{"compound": "AlAsO4 (aluminum arsenate)", "space_group": "P-42_1m, #113", "method": "r²SCAN", "calculated E_g [eV]": 2.21}
{"compound": "As1 N15 Si12", "space_group": "P3, #143", "method": "HSE", "magnetic moment [Bohr magnetons per atom]": 0.00}
{"compound": "Be5 Sb2 Te4", "space_group": "I4_1/amd, #141", "method": "DD-RSH-CAM with spin-orbit coupling", "calculated E_g^dir − E_g (DD-RSH-CAM) [eV]": 0.36}
{"compound": "Ag2HgSnSe4", "space_group": "Pmn21", "method": "HSE", "calculated E_g [eV]": 0.43}